Computed values

According to HSE06, Cs5S2Cl (P21/c) has a calculated E_g (direct) of 3.09 eV.
At the DD-r2SCANH with spin-orbit coupling level, SrScAlO4 (Pnma) shows a calculated VBM–CBM gap of 7.46 eV.
According to HSE06, K2AgVSe4 (Fddd) has a calculated VBM–CBM gap of 1.97 eV.
At the r²SCAN level, Li3BeF5 (P21) shows a D_calc of 2.23 g/cm^3 and an energy of cohesion of 4.68 eV per atom.